Calculated properties

With GGA-PBEsol, we obtain for Fe2VSe4 (C2/m) a bulk resistivity at room temperature of 320.0 micro-ohm cm.
Calculations on Ti2GeSi (P21/m) with r²SCAN yield a bulk resistivity at room temperature of 27.0 micro-ohm cm.
With r²SCAN, we obtain for CaMgAg (Pnma) a bulk resistivity at room temperature of 12.0 micro-ohm cm.
With PBEsol with spin–orbit coupling, we obtain for ScAu2 (I4/mmm) a bulk resistivity at room temperature of 11.0 micro-ohm cm.